compound; case; functional; remark; direct MPE electron capture cross section at 300 K (initial charge +3) [cm²]; direct MPE electron capture cross section at 450 K (initial charge +3) [cm²]; direct multiphonon rate coefficient for electron capture at T = 300 K into the defect with initial charge q = +3 [cm³/s]; Ea of the electron capture cross section around 300 K, defect initially in charge state +3 [eV]
monoclinic gallium oxide; complex formed by a S substitutional on O and the O vacancy (S_O–V_O), at O sites with 3 Ga neighbors (average 1.91 Å) and 4 Ga neighbors (average 2.01 Å), spin moment 1 μB in the +3 charge state and 0 μB in the +2 charge state; HSE06 + one-dimensional multiphonon theory; "one charge is never the lowest (negative U); the same atoms are lower as another defect; the pair isn't bound at some charges; from an extrapolated curve; other routes probably dominate; such values missed their lab check badly, and real capture can be far faster"; 3.3e-23; 1e-21; 7.3e-16; 0.20